Calculated properties

crystal	space group	system	functional	result
GaN	-	Ca-Sc pair (Ca_Ga–Sc_Ga), charge 0, spin 1/2, about C1 symmetry, nucleus: N with 3 Ga at 1.96 to 1.99 Å and 1 Ca at 2.25 Å, with the most spin	hybrid DFT (HSE06)	a_iso(¹⁴N) 28.7 MHz; ¹⁴N dipolar HFCC A_dip (A∥ = A_iso + 2A_dip) 36.2 MHz; CQ(¹⁴N) 3.97 MHz; EFG asymmetry (Vxx − Vyy)/Vzz 0.02; ∫(ρ↑ − ρ↓) dV over the atom's Voronoi cell 0.768 electrons; integrated s spin density inside the atomic PAW sphere 0.020 electrons
Al3Sc	#221	L12 phase, under P = −2 GPa, shear on the (111) plane in the [11-2] direction, remaining stress components relaxed, shear stress and strain referred to the hydrostatic state	RPBE	true shear stress τ at γ = 1.4% 0.91 GPa; true shear stress τ at γ = 3.5% 2.18 GPa; true shear stress τ at γ = 7% 3.88 GPa; true shear stress τ at γ = 10.5% 4.66 GPa; true shear stress τ at γ = 12.2% 4.69 GPa; true shear stress τ at γ = 14% 4.80 GPa